DFT results

Formula, Space group, Theory, Result
TlIn3Te6, Cm, the RPA on the volume (on PBEsol's orbitals), volume by the RPA 40.79 Å³ per atom
SrHgCl4, I41/a, r²SCAN+rVV10, volume 27.1 Å³ per atom